DFT results

Al2 Ga1 N4 Sc1 (space group P3m1, No. 156), ε_[0001] = -1.5%, uniaxial / DFT (r2SCAN) / mean transverse strain 0.400 %
Ag2 Cu1 Si1 Te4 (space group I4̄2m, No. 121), ε_[001] = +2%, uniaxial / DFT (r2SCAN) / mean transverse strain -0.862 %
Nb1 Ni2 Ti1 Zn2 (space group P3̄m1, No. 164), ε_[11̄00] = -1%, uniaxial / DFT (r2SCAN) / mean transverse strain 0.280 %
LiNbO3-type ZnTiO₃, ε_[11̄00] = +0.8%, uniaxial / DFT (r2SCAN) / mean transverse strain -0.269 %
Hg2 Se1 Te1 (space group P3m1, No. 156), ε_[11̄00] = +2.25%, uniaxial / DFT (r2SCAN) / mean transverse strain -0.816 %
Pt1 Te1 (space group R3̄m, No. 166), ε_[11̄00] = -2.4%, uniaxial / r2SCAN+D3(BJ) / mean transverse strain 0.940 %
B2 O6 Pb1 Sn1 (space group R3̄, No. 148), ε_[0001] = +3%, uniaxial / DFT (r2SCAN) / mean transverse strain -0.750 %
F6 Li1 Rb1 Zn1 (space group P312, No. 149), ε_[0001] = +0.75%, uniaxial / DFT (r2SCAN) / mean transverse strain -0.215 %
Br1 H3 S1 (space group R3m, No. 160), ε_[11̄00] = -1.5%, uniaxial / HSE06+D3 / mean transverse strain 0.941 %
Cd1 In1 P1 Se1 (space group R3m, No. 160), ε_[0001] = -4.5%, uniaxial / DFT (r2SCAN) / mean transverse strain 1.287 %
SrMnGe (space group P4/nmm), -2% uniaxial strain along [001] / DFT-PBEsol / mean transverse strain 0.323 %
Ga2 S1 Se1 (space group R3m, No. 160), ε_[11̄00] = +0.5%, uniaxial / r2SCAN+D3(BJ) / mean transverse strain -0.115 %
rhombohedral BaBiO3 (space group R-3), -0.8% uniaxial strain along [0001] / DFT (r2SCAN) / mean transverse strain 0.220 %
Nb1 Si2 Ti2 (space group P4/mbm, No. 127), ε_[110] = -1.5%, uniaxial / DFT (r2SCAN) / mean transverse strain 0.449 %
Ag2 Ba1 Mg1 O8 V2 (space group P3̄, No. 147), ε_[11̄00] = +1.5%, uniaxial / hybrid DFT (HSE06) / mean transverse strain -0.516 %
GaAl3SbAs3 (space group R3m), -2.4% uniaxial strain along [1-100] / DFT (r2SCAN) / mean transverse strain 0.584 %
O6 Pd2 Zr1 (space group P3̄1m, No. 162), ε_[11̄00] = +0.5%, uniaxial / DFT (r2SCAN) / mean transverse strain -0.196 %
ZnTa2O6 (space group P42/mnm), +1.5% uniaxial strain along [001] / DFT (r2SCAN) / mean transverse strain -0.526 %
Bi2 O6 W1 (space group Aea2, No. 41), ε_[010] = -2.25%, uniaxial / DFT (r2SCAN) / mean transverse strain 0.528 %
Cd1 Hg1 S4 Zn2 (space group R3m, No. 160), ε_[112̄0] = -1.5%, uniaxial / hybrid DFT (HSE06) / mean transverse strain 0.474 %
Fe1 Sb1 V1 (space group P6₃/mmc, No. 194), ε_[11̄00] = +3%, uniaxial / DFT-PBEsol / mean transverse strain -1.116 %
O1-NiO₂, ε_[11̄00] = -0.75%, uniaxial / r2SCAN+D3(BJ) / mean transverse strain 0.211 %
Ba1 Ge3 Pd1 (space group I4mm, No. 107), ε_[110] = -2%, uniaxial / DFT (r2SCAN) / mean transverse strain 0.610 %
chalcopyrite CuBSe₂, ε_[001] = -1.5%, uniaxial / DFT (r2SCAN) / mean transverse strain 0.528 %